DFT results

With r²SCAN, we obtain for a (110) thin film of Au₂Al (around 10 angstroms thick, outermost gold swapped out for silver) a work function φ of 4.4 eV.
Calculations on the point defect v_{Te}⁰ (site 1 of 3) in a sheet of ordered MoSe₀.₅Te₁.₅ (36-atom supercell) with HSE12 (remark: doubtful) yield a work function φ of 4.4 eV.
With v2-sregTM, we obtain for MgLaPd₂Ge₂(101̄0) (P3̄m1, trigonal) (11.2 Å thick) a work function φ of 4.4 eV.
With optB88-vdW, we obtain for a nanosheet of hexagonal W₂N₃ (2-layer-thick film) a work function φ of 7.2 eV.
With LDA, we obtain for half-Heusler CePtBi(110) (9.6 Å thick) (remark: doubtful) a work function φ of 3.5 eV.
Calculations on Sr₂O₅I(001) (C2, monoclinic) (16.9 Å thick) with BEEF-vdW yield a work function φ of 3.9 eV.
With BEEF-vdW, we obtain for MgZrCo(110) (Cmcm, orthorhombic) (12.4 Å thick) a work function φ of 3.0 eV.
Experiment gives Fe (Im-3m) a work function of 4.7 eV (approximate value, photoelectric). Calculations on Fe(112̄0) (P6/mmm, hexagonal) (7.6 Å thick) with PBEsol (remark: doubtful) yield a work function φ of 4.9 eV.
Calculations on the (111) surface of NbW (Fd-3m) (7.4 Å film) with r²SCAN yield a work function φ of 3.4 eV.
Calculations on Ag₂Te₃(001) (Immm, orthorhombic) (14.9 Å thick) with r2SCAN+SOC yield a work function φ of 5.1 eV.
Calculations on Zr₅TaZn₄(110) (P4/mmm, tetragonal) (9.4 Å thick) with r²SCAN yield a work function φ of 4.0 eV.
Calculations on V₅MoMn₄(110) (P4/mmm, tetragonal) (8.1 Å thick) with r2SCAN+rVV10 yield a work function φ of 4.9 eV.
Calculations on Ba₂In(010) (Pnma, orthorhombic) (11.7 Å thick) with PBEsol yield a work function φ of 2.6 eV.
Calculations on MoPd₂Ge₃(010) (Pmc2₁, orthorhombic) (9.3 Å thick) with HSE12s yield a work function φ of 4.2 eV.
With r²SCAN, we obtain for Sc₃As₂Se(010) (Immm, orthorhombic) (10.8 Å thick) a work function φ of 3.5 eV.
Calculations on the (110) surface of BaPdIn (P213) (10.1 Å film) with PBEsol yield a work function φ of 2.6 eV.
Calculations on HfNb₅C₄(100) (C2/m, monoclinic) (19.9 Å thick) with r2SCAN+SOC yield a work function φ of 4.2 eV.
With HSE06, we obtain for a (101̄0) thin film of Hf₂Ni₄ZnIn (around 7 Å in thickness) a work function φ of 4.0 eV.
Calculations on MgHfPt₂Sb₂(110) (I4̄2d, tetragonal) (11.1 Å thick) with PBEsol yield a work function φ of 4.2 eV.
With r²SCAN, we obtain for MoCo₃Al₂(110) (P4/mmm, tetragonal) (3.9 Å thick) (remark: doubtful) a work function φ of 4.5 eV.
With r2SCAN+SOC, we obtain for Ag₅Cu₃(100) (I4mm, tetragonal) (3.9 Å thick) a work function φ of 4.5 eV.
With PBEsol, we obtain for ordered Mg₀.₅Zn₀.₅Sc(110) (P4/mmm, tetragonal) (4.7 Å thick) a work function φ of 3.5 eV.
Calculations on Ti₅VRh₆(001) (Immm, orthorhombic) (6.0 Å thick) with BEEF-vdW yield a work function φ of 4.5 eV.
Experiment gives Fe2O3 (R-3c) a work function of 5.4 eV. With PBEsol, we obtain for Rh2O3(II)-type Fe₂O₃(100) (13.8 Å thick) (remark: doubtful) a work function φ of 4.6 eV.